- cubic PrTl (Pm-3m, #221): r2SCAN ħω_ph at 50% of cumulative ρ(77 K) 5.6 meV
- triclinic Ag4Hg3Sn2Se9 (P1, #1), n-type carriers: r2SCAN with spin–orbit coupling (remark: The undoped crystal's own electrons and holes change the coefficient by 10 μV/K or more up to 10¹⁸ per cm³ at 900 K, and the second set's often at heavier doping and lower temperature too. Those values hang on the gap, and on giving electrons and holes the same relaxation time. r2SCAN usually makes a gap too narrow. HSE06 gives these bands a gap of 0.95 eV) S at carrier concentration 1e+18 cm⁻³ and T = 900 K -271 μV K⁻¹, S at carrier concentration 1e+19 cm⁻³ and T = 900 K -216 μV K⁻¹, S at carrier concentration 1e+20 cm⁻³ and T = 900 K -88 μV K⁻¹